First-principles data

Within r2SCAN molecular dynamics, one impact of a neutral 8 eV He atom on clean W(100) (projectile launched perpendicular to the surface, aimed to miss top-layer tungsten by 0.81 Å and tungsten 1.5 Å deep by 1.67 Å, 0 K substrate, depths taken from the highest host atom, negative above it) (remark: one trajectory, not a mean) is found to have a kinetic energy of the substrate at t = 19.3 fs of 0.28 eV, a kinetic energy of the substrate at t = 23.1 fs of 0.29 eV, a kinetic energy of the substrate at t = 30.5 fs of 0.28 eV, a kinetic energy of the substrate at t = 37.5 fs of 0.24 eV, a kinetic energy of the substrate at t = 44.3 fs of 0.19 eV and a kinetic energy of the substrate at t = 51.1 fs of 0.14 eV.